Calculated properties

baddeleyite-type HfO2, Fe interstitial, charge +1, spin 3/2, about Ci symmetry, nucleus: O with 1 Fe at 2.04 Å and 3 Hf at 2.12 to 2.16 Å, 2.04 Å from the atom with the most spin, mean of 2 alike
functional: DFT-HSE06
local p-channel spin population (PAW-sphere projection): 0.027 electrons

Si(100)-(2×1), with one H on each dimer atom, reaction Si-H* + Ge2H6 → Si-GeH3* + GeH4, 1.18 nm² cell
functional: ωB97M-V//r2SCAN+rVV10
remark: r2SCAN+rVV10 missed its lab check on barriers
activation barrier relative to the adsorbed state: 2.80 eV
energy of the transition state with respect to the separated reactants: 2.30 eV